DFT results

CaRuO$_{4}$ [I4$_{1}$/a, #88], (001) biaxial strain, ε = +1%; r2SCAN+rVV10; maximum spin magnetic moment on a single atom: 0.904 μ_B; energy relative to the unstrained structure: 1.443 meV atom⁻¹; direction-averaged in-plane stress σ$_{ip}$ (positive for tension): 1.797 GPa